Calculations on the gas-phase abstraction Mo(PhEt)2 + H → Mo(cyclo[C(CHCH3)CHCHCHCHCH])(PhEt) + H2 (PhEt: ethylbenzene) with ωB97M-V//ωB97X-D3(BJ) (remark: this method missed its lab check on activation energies) yield an activation enthalpy ΔH‡ at 298 K for the doublet pathway from isolated reactants of 23.2 kJ/mol.
With PBE0-D3(BJ)//ωB97X-D3(BJ), we obtain for the formation of AlH(CH2)(CH3) and CH4 from AlH(CH3)2 and CH3 via gas-phase abstraction (remark: the same calculation in ωB97M-V missed its lab check on activation energies) an activation enthalpy ΔH‡ at 298 K for the doublet pathway from isolated reactants of 30.1 kJ/mol.
With ωB97M-V//PBE0-D3(BJ), we obtain for the gas-phase reaction AlMe2(NHtBu) → AlMe2(NH2) + Me2C=CH2 (remark: not checked against measurements) a one-step enthalpic barrier at 298 K of 297.5 kJ/mol, a single-step barrier height in Gibbs free energy at 298 K and 1 bar of 296 kJ/mol, a single-step barrier height in Gibbs free energy at 500 K and 1 bar of 295 kJ/mol and a single-step barrier height in Gibbs free energy at 700 K and 1 bar of 294 kJ/mol.
With PW6B95-D3(BJ)//ωB97X-D3(BJ), we obtain for the gas-phase reaction Si(CH3)3(OCH3) + Si(OH)(CH3)(OSiH3)2 → Si(CH3)(OSiH3)2(OSi(CH3)3) + CH3OH (second reactant: a molecular model of a silanol beside a methyl; surface modeled: a low-k organosilicate) (remark: not checked against measurements) an enthalpic barrier at 298 K from infinitely separated reactants along the singlet reaction path of 89.1 kJ/mol.